First-principles data

According to DFT-r2SCAN, MnPd₆Pt₅ intermetallic (Cmmm) has an electrons per atom (filled shells, Mn 3d) of 5.4, a band centre from the Fermi level (filled shells, Mn 3d) of -2.75 eV, an electrons per atom (filled shells, Pd 4d) of 9.3, a band centre from the Fermi level (filled shells, Pd 4d) of -2.78 eV, an electrons per atom (filled shells, Pt 5d) of 9.0 and a band centre from the Fermi level (filled shells, Pt 5d) of -3.01 eV.

According to DFT-r2SCAN, Ru₃Rh intermetallic (P6₃/mmc) has an electrons per atom (filled shells, Ru 4d) of 7.1, a band centre from the Fermi level (filled shells, Ru 4d) of -3.33 eV, an electrons per atom (filled shells, Rh 4d) of 8.1 and a band centre from the Fermi level (filled shells, Rh 4d) of -3.65 eV.

According to DFT-r2SCAN, strontium rhodium iridium antimonide (Sr₂Rh₄IrSb₃) (P4̄m2) has an electrons per atom (filled shells, Sb 5p) of 3.6 and a band centre from the Fermi level (filled shells, Sb 5p) of -3.88 eV.

At the DFT-r2SCAN level, Hf3Co4As4 (Pm) shows an electrons per atom (filled shells, As 4p) of 3.8 and a band centre from the Fermi level (filled shells, As 4p) of -4.59 eV.

At the DFT-r2SCAN level, CaCu₂ intermetallic (C2/m) shows an electrons per atom (filled shells, Cu 3d) of 9.8 and a band centre from the Fermi level (filled shells, Cu 3d) of -3.02 eV.

At the DFT-r2SCAN level, magnesium manganese titanium sulfide (Mg₂MnTi₃S₈) (R3̄m) shows an electrons per atom (filled shells, Mn 3d) of 5.3, a band centre from the Fermi level (filled shells, Mn 3d) of -3.38 eV, an electrons per atom (filled shells, Ti 3d) of 2.6, a band centre from the Fermi level (filled shells, Ti 3d) of -3.17 eV, an electrons per atom (filled shells, S 3p) of 5.0 and a band centre from the Fermi level (filled shells, S 3p) of -3.76 eV.

At the DFT-r2SCAN level, mercury tungsten oxide (Hg₂W₂O₇) (P2/c) shows an electrons per atom (filled shells, Hg 5d) of 9.9, a band centre from the valence band top (filled shells, Hg 5d) of -5.17 eV, an electrons per atom (filled shells, W 5d) of 3.1, a band centre from the valence band top (filled shells, W 5d) of -4.50 eV, an electrons per atom (filled shells, O 2p) of 4.8 and a band centre from the valence band top (filled shells, O 2p) of -2.90 eV.

At the r2SCAN+rVV10 level, H₃PO₃ (Pna2₁) shows an electrons per atom (filled shells, H 1s) of 0.6, a band centre from the valence band top (filled shells, H 1s) of -4.88 eV, an electrons per atom (filled shells, P 3p) of 1.5, a band centre from the valence band top (filled shells, P 3p) of -4.90 eV, an electrons per atom (filled shells, O 2p) of 5.0 and a band centre from the valence band top (filled shells, O 2p) of -2.50 eV.

At the DFT-r2SCAN level, La2FePt3Ge4 (P-4m2) shows an electrons per atom (filled shells, Pt 5d) of 8.9, a band centre from the Fermi level (filled shells, Pt 5d) of -3.96 eV, an electrons per atom (filled shells, Ge 4s) of 1.4, a band centre from the Fermi level (filled shells, Ge 4s) of -9.06 eV, an electrons per atom (filled shells, Ge 4p) of 2.9 and a band centre from the Fermi level (filled shells, Ge 4p) of -3.52 eV.

At the DFT-r2SCAN level, Pr2Ir3Ge5 (Ibam) shows an electrons per atom (filled shells, Pr 5d) of 2.3, a band centre from the Fermi level (filled shells, Pr 5d) of -2.85 eV, an electrons per atom (filled shells, Ir 5d) of 8.1, a band centre from the Fermi level (filled shells, Ir 5d) of -3.16 eV, an electrons per atom (filled shells, Ge 4s) of 1.4 and a band centre from the Fermi level (filled shells, Ge 4s) of -9.21 eV.

At the DFT-r2SCAN level, ScRuPdZn (Pmmm) shows an electrons per atom (filled shells, Sc 3d) of 1.9, a band centre from the Fermi level (filled shells, Sc 3d) of -2.47 eV, an electrons per atom (filled shells, Ru 4d) of 7.7, a band centre from the Fermi level (filled shells, Ru 4d) of -1.68 eV, an electrons per atom (filled shells, Pd 4d) of 9.4 and a band centre from the Fermi level (filled shells, Pd 4d) of -3.44 eV.

According to DFT-r2SCAN, Sc₂Pd₃Zn intermetallic (P3̄m1) has an electrons per atom (filled shells, Sc 3d) of 1.8, a band centre from the Fermi level (filled shells, Sc 3d) of -2.61 eV, an electrons per atom (filled shells, Pd 4d) of 9.3, a band centre from the Fermi level (filled shells, Pd 4d) of -3.56 eV, an electrons per atom (filled shells, Zn 3d) of 10 and a band centre from the Fermi level (filled shells, Zn 3d) of -7.29 eV.

According to DFT-r2SCAN, Ni₂AsTe (P6̄m2) has an electrons per atom (filled shells, Ni 3d) of 8.9, a band centre from the Fermi level (filled shells, Ni 3d) of -2.18 eV, an electrons per atom (filled shells, As 4s) of 1.8, a band centre from the Fermi level (filled shells, As 4s) of -11.42 eV, an electrons per atom (filled shells, As 4p) of 3.6 and a band centre from the Fermi level (filled shells, As 4p) of -4.12 eV.

According to DFT-r2SCAN, LaAg₆Zn₆ intermetallic (Immm) has an electrons per atom (filled shells, La 5d) of 2.8, a band centre from the Fermi level (filled shells, La 5d) of -2.21 eV, an electrons per atom (filled shells, La 4f) of 0.2, a band centre from the Fermi level (filled shells, La 4f) of -2.20 eV, an electrons per atom (filled shells, Ag 4d) of 9.8 and a band centre from the Fermi level (filled shells, Ag 4d) of -5.09 eV.

According to DFT-r2SCAN, PuMo2Si2C (P4/mmm) has an electrons per atom (filled shells, Pu 6d) of 2.4, an electrons per atom (filled shells, Pu 5f) of 5.4, a band centre from the Fermi level (filled shells, Pu 5f) of -0.98 eV, an electrons per atom (filled shells, Mo 4d) of 5.2, a band centre from the Fermi level (filled shells, Mo 4d) of -3.14 eV and an electrons per atom (filled shells, Si 3p) of 2.6.

According to DFT-r2SCAN, PuIr6Si4 (P-6m2) has an electrons per atom (filled shells, Pu 6d) of 2.7, a band centre from the Fermi level (filled shells, Pu 6d) of -4.12 eV, an electrons per atom (filled shells, Pu 5f) of 5.3, a band centre from the Fermi level (filled shells, Pu 5f) of -1.33 eV, an electrons per atom (filled shells, Ir 5d) of 8.0 and a band centre from the Fermi level (filled shells, Ir 5d) of -3.64 eV.

At the r2SCAN+rVV10 level, potassium mercury selenide (K₆HgSe₄) (P6₃mc) shows an electrons per atom (filled shells, K 3p) of 6.0, a band centre from the valence band top (filled shells, K 3p) of -13.50 eV, an electrons per atom (filled shells, Hg 5d) of 10, a band centre from the valence band top (filled shells, Hg 5d) of -5.90 eV, an electrons per atom (filled shells, Se 4p) of 5.3 and a band centre from the valence band top (filled shells, Se 4p) of -0.83 eV.

According to DFT-r2SCAN, Pb4O(BO3)(PO4) (P21/c) has an electrons per atom (filled shells, P 3p) of 1.1, a band centre from the valence band top (filled shells, P 3p) of -5.16 eV, an electrons per atom (filled shells, O 2p) of 5.0 and a band centre from the valence band top (filled shells, O 2p) of -2.86 eV.

According to DFT-r2SCAN, Sr₄Cu₃Au intermetallic (Pmm2) has an electrons per atom (filled shells, Cu 3d) of 9.9, a band centre from the Fermi level (filled shells, Cu 3d) of -2.86 eV, an electrons per atom (filled shells, Au 5d) of 9.8 and a band centre from the Fermi level (filled shells, Au 5d) of -4.93 eV.

According to DFT-r2SCAN, europium ruthenium rhodium germanide (EuRuRhGe₂) (I4̄m2) has an electrons per atom (filled shells, Eu 5d) of 1.7, a band centre from the Fermi level (filled shells, Eu 5d) of -3.42 eV, an electrons per atom (filled shells, Eu 4f) of 6.8, a band centre from the Fermi level (filled shells, Eu 4f) of -0.37 eV, an electrons per atom (filled shells, Ru 4d) of 7.5 and a band centre from the Fermi level (filled shells, Ru 4d) of -2.26 eV.

At the DFT-r2SCAN level, La2Ni3CuSn4 (P-4m2) shows an electrons per atom (filled shells, Cu 3d) of 9.7, a band centre from the Fermi level (filled shells, Cu 3d) of -3.24 eV, an electrons per atom (filled shells, Sn 5s) of 1.4, a band centre from the Fermi level (filled shells, Sn 5s) of -7.69 eV, an electrons per atom (filled shells, Sn 5p) of 2.9 and a band centre from the Fermi level (filled shells, Sn 5p) of -2.84 eV.

At the r2SCAN+U level, RbVP₂O₇ (P2₁/c) shows an electrons per atom (filled shells, O 2p) of 5.0 and a band centre from the valence band top (filled shells, O 2p) of -4.52 eV.

At the DFT-r2SCAN level, La₂NiAu₃Sn₄ intermetallic (P4̄m2) shows an electrons per atom (filled shells, Au 5d) of 9.6, a band centre from the Fermi level (filled shells, Au 5d) of -5.37 eV, an electrons per atom (filled shells, Sn 5s) of 1.5, a band centre from the Fermi level (filled shells, Sn 5s) of -7.68 eV, an electrons per atom (filled shells, Sn 5p) of 2.9 and a band centre from the Fermi level (filled shells, Sn 5p) of -3.26 eV.

At the DFT-r2SCAN level, Ca2MnIr4Ga3 (P-4m2) shows an electrons per atom (filled shells, Ga 4p) of 2.4 and a band centre from the Fermi level (filled shells, Ga 4p) of -3.26 eV.